{"formula": "Tl2Sc2TeS6", "sg": "C2/m", "xc": "r2SCAN+rVV10 shifted to the HSE06 gap", "refractive index (589 nm, 21° from c)": 3.32, "589 nm refractive index along an indicatrix axis inclined at 38° to a": 3.82, "refractive index for 589 nm light polarised parallel to the b-axis": 3.97}